With DFT (PBEsol), we obtain for the (010) facet of Ba₂SiO₄ (dibarium silicate) (space group P2₁/m) (8.5 Å thick film) a conduction band minimum below the vacuum level of 1.82 eV. With DFT (PBEsol), we obtain for Ti substituting for As in Ag3AsO4 (space group P-43n) (1 in 4) a substitutional energy of -4.00 eV. With AM05, we obtain for a neutral Ti-on-Co antisite (Ti_Co) in TiCo₂Al₃ (space group P4/mmm) (supercell size: 24 atoms, reference: pure elements) (remark: doubtful: it includes the strain energy of another functional's geometry) a defect formation energy of 1.85 eV. With hybrid DFT (HSE06), we obtain for SrLa2ZrO6 (space group R3) a calculated electronic band gap of 5.74 eV. Calculations on ZrPo (space group P6₃/mmc) with r2SCAN+SOC (remark: doubtful) yield a Fermi-surface average of vF of 3.496 10⁵ m/s. With rVV10, we obtain for the (001) surface of PdBiAs (space group P213) (12.7 Å film) a work function φ of 4.55 eV. Calculations on C replacing Ga (C_Ga) in TlSe-type In₀.₅Ga₀.₅Te (space group I4/mcm) (on 1 of 8 sublattice sites) with hybrid DFT (HSE06) yield a substitutional energy of 5.04 eV. Calculations on Mn substituting for Mo (15-fold site) in Mo4Ni3 (space group Cmmm) (1 in 16) with DFT (r2SCAN) yield a substitutional energy of -0.32 eV. Calculations on a neutral As-on-Si antisite (As_Si) (site 2 of 3) in a sheet of SiAs (silicon monoarsenide) (supercell of 36 atoms, under arsenic-rich conditions) with PET-OMAD-S (machine-learned potential) yield a defect formation energy of 0.79 eV. Calculations on a thin (101̄0)-oriented layer of Hf₃RhPd₂Al₃ (thickness: approx. 12 Å, indexing: ordered cell, substitution: Pt for outermost Pd) with HISS yield a work function φ of 4.17 eV. Calculations on Sn substituting for Cr in Cr3Si (space group Pm-3n) (1 in 24) with DFT (LDA) yield a density of states within about 0.4 eV of the Fermi energy of 0.760 states/eV per atom. Calculations on NiCu₃Al₄ (space group Cmmm) with DFT (PBEsol) yield a cell volume per atom of 12.6 Å3/atom. Calculations on Zr substituting for W in W (space group Im-3m) (1 in 32) with PET-OMat-S (machine-learned potential) yield a substitutional energy of 0.03 eV. Calculations on Sb replacing P (Sb_P) in Al₄N₃P (space group Pm) (on 1 of 4 sublattice sites) with DFT (LDA) yield a calculated widest gap in the density of states around EF of 0.765 eV and a calculated gap between the highest occupied and lowest unoccupied levels of 0.076 eV. Calculations on the (100) facet of RuRh₃ (space group I4/mmm) (7.5 Å thick film) with DFT (PBEsol) yield a work function φ of 5.22 eV. With optB88-vdW, we obtain for IrNi5 (space group Amm2) a total magnetic moment per atom of 0.60 μB per atom. Calculations on a sheet of TeSe2 (space group R-3m) (2 layers) with HSE06+D3 (remark: doubtful: the reference from which the result counts may be unsound) yield a conduction band minimum below the vacuum level of 5.07 eV. With optB88-vdW, we obtain for a thin (101)-oriented layer of Ca₃W₂N₆ (thickness: approx. 8 Å, indexing: ordered cell, substitution: P for outermost N) an ionization potential of 5.32 eV. Calculations on P substituting for Bi in LaNiBi (space group P63/mmc) (1 in 12) with rMS-RPBEl yield a density of states within about 0.4 eV of the Fermi energy of 0.551 states/eV per atom. Calculations on the (101) facet of Pt₄AuCu (space group P4/mmm) (10.7 Å thick film) with DFT (LDA) yield a work function φ of 5.59 eV. With HSE06+D3, we obtain for ZrICl (space group C2/m) a cell length a of 15.17 angstrom, a b-axis lattice constant of 3.548 angstrom, a c lattice constant of 6.385 angstrom, a theoretical density of 5.121 g/cm^3, an average nearest-neighbour interatomic distance of 2.739 angstrom and an angle β between the conventional lattice vectors a and c of 106.8 °. Calculations on Pd₇SiAl₈ (space group I4/mmm) (short dopant–dopant distance) with hybrid DFT (HSE06) yield a density of states within about 0.4 eV of the Fermi energy of 0.215 states/eV per atom. With hybrid DFT (HSE06), we obtain for Sc₃AsS₂ (space group C2/m) a calculated electronic band gap of 0.00 eV. With DFT (PBEsol), we obtain for Pt replacing Ni (Pt_Ni) in YNi₄Zn₈ (space group C2/m) (on 1 of 8 sublattice sites) a substitutional energy of -0.70 eV.